Compound & Space group & System & Theory & Remark & net magnetic moment μ [Bohr magnetons per atom] \\
\hline
VFe$_{2}$Co & P4/mmm & +0.75% uniaxial deformation along [100] & rev-vdW-DF2 & doubtful & 1.1 \\
Rb2CoSe2O6 & C2/m & - & r²SCAN & - & 0.0 \\
FeCo$_{2}$NiB$_{4}$ & Pm & -4.5% biaxial strain parallel to (100) & PBE & - & 0.0 \\
WMn$_{3}$Co$_{4}$P$_{4}$ & Pm & +2.25% biaxial strain parallel to (100) & r²SCAN & - & 0.9 \\
CoAgCu$_{2}$ & R3m & - & PBEsol & - & 0.4 \\
VGa$_{3}$ & Pm$\bar{3}$n & - & PBE & not the ground state & 0.5 \\
Fe$_{2}$CoNiB$_{4}$ & Pm & ε$_{biax}$ = -1.5% in the (100) plane, all other strains zero & PBE & - & 0.2 \\
FeIr$_{2}$Sn$_{3}$ & Cmmm & - & LDA & - & 0.3 \\
Gd$_{2}$Sn$_{2}$O$_{7}$ & Fd$\bar{3}$m & ε$_{biax}$ = -4.5% in the (001) plane, all other strains zero & PBE & - & 1.3 \\
AgGaMnO$_{4}$ & Cmcm & - & PBE+U & - & 0.5 \\
cubic perovskite KMnF$_{3}$ & Pm$\bar{3}$m & constrained to the RbMnF$_{3}$ lattice & PBE & - & 0.0 \\
Fe$_{3}$CoP$_{4}$O$_{16}$ & Pm & - & r²SCAN & - & 0.0 \\
MnFePtNi & Pmmm & +2.25% shear deformation between [100] and [010] & PBE & - & 0.0 \\
RhNiCu & I4mm & -1% biaxial strain parallel to (001) & LDA & - & 0.2 \\
Li$_{4}$FeNi$_{3}$O$_{8}$ & R$\bar{3}$m & - & r²SCAN & - & 0.5 \\
Zn$_{2}$NiO$_{3}$ & P$\bar{3}$m1 & - & PBE & - & 0.0 \\